DFT results

- Ca-Lu-Pd compound CaLuPd<sub>2</sub> [Fm-3m], (331) face: r2SCAN surface energy γ 1.0 J m-2
- CaBeGe (calcium beryllium germanide) [P4/nmm], (001) face: r2SCAN surface energy γ 0.5 J m-2
- Sc-Sn compound Sc<sub>3</sub>Sn<sub>7</sub> [Cmmm]: r2SCAN magnetic moment 0.0 μ_B/atom
- Sr-Pd-In compound Sr<sub>2</sub>Pd<sub>2</sub>In [C2/c], (11-1) face: r2SCAN surface energy γ 0.8 J m-2